Computed values

Task: estimate the r2SCAN-D4//ωB97X-D3(BJ) result for gaseous OsI2 (name: osmium diiodide) (remark: not checked against measurements).
Answer: vertical IE 8.29 eV, adiabatic ionisation energy 8.26 eV and adiabatic electron affinity 2.84 eV

Q: What does harmonic transition-state theory on r2SCAN+rVV10//rev-vdW-DF2 give for the reaction Ti(CH3)Cl2* + AlH3Cl* → TiH(CH3)Cl2* + AlH2Cl* on Al-terminated Al3Ti(110) (remark: the same calculation in rev-vdW-DF2 missed its lab check on barriers)?
A: The log₁₀(k_−1/s⁻¹), reverse step, per site with θ = 1 for each reacting adsorbate, T = 300 °C is 6.2.

Q: What does DFT-PBEsol give for Ni6 cluster on Ti(0001) (most stable structure located, not reacted with the substrate) (remark: the same calculation in r2SCAN+rVV10 missed its lab check; a larger cell may hold a lower, longer shape; the program warned about an electronic state; the slab's magnetism may be an artefact)?
A: The island binding energy per atom with respect to well-separated adatoms (> 0 if bound) is 0.18 eV, the E_(N−1) + E_1 − E_N (adsorbed clusters and isolated adatom) is 0.24 eV, the energy per atom above the bulk-metal reference is -0.32 eV, the energy released per atom on forming the adsorbed cluster from free gas-phase atoms (positive if exothermic) is 5.78 eV, the E_4 + E_2 − E_N (adsorbed clusters, N the total number of atoms) is 0.37 eV and the E_3 + E_3 − E_N (adsorbed clusters, N the total number of atoms) is 0.37 eV.

Task: estimate the RPA+rSE@PBEsol//r2SCAN+rVV10 result for HfCl₄ on a fluorinated bixbyite Y₂O₃(111) slab with 3.1 F in bridging sites per nm² (molecular adsorption, coverage 0.52 nm⁻²) (remark: not checked against measurements; partly dissociated, with a bond stretched by over 18%).
Answer: energy of adsorption, negative when adsorption is favorable -3.25 eV

Task: estimate the rev-vdW-DF2//r2SCAN+rVV10 result for adsorbed SiCl₄ on clean GaAs(110) (molecular adsorption, coverage 0.74 nm⁻²) (remark: the same calculation in r2SCAN+rVV10 missed its lab check; at best metastable, as a reacted form is lower in r2SCAN+rVV10).
Answer: energy of adsorption, negative when adsorption is favorable -0.39 eV

Task: estimate the RPBE//r2SCAN+rVV10 result for the removal of one surface atom as SiCl(g) on H-terminated Si(111) (one H per top Si atom) with 2.6 H per nm² replaced by Cl (1.15 nm² supercell) (remark: not checked against measurements; an upper bound).
Answer: removal energy at the easiest site found, with any ligands taken from the surface 5.19 eV

Q: What does HSE06//r2SCAN+rVV10 give for the removal of one surface atom as GeF4(g) on F-covered Ge(100) at 6.3 F atoms/nm², starting from the clean p(2×2) buckled-dimer surface (1.28 nm² supercell) (remark: not checked against measurements; an upper bound)?
A: The removal energy at the easiest site found, with any ligands taken from the surface is 3.36 eV.

Q: What does r2SCAN+rVV10 give for polar orthorhombic (Pca21) Hf0.5Zr0.5O2 with Lu on 6.25% of the cation sites and Ta on 6.25% of the cation sites (stress-free, one quasi-random Hf14Zr14Lu2Ta2O64 cell, uniform polarization reversal with the polar and spacer layers swapping roles) (remark: not checked against measurements; another path to the same state is lower)?
A: The ΔE_sw (switching barrier) is 88.8 meV per formula unit.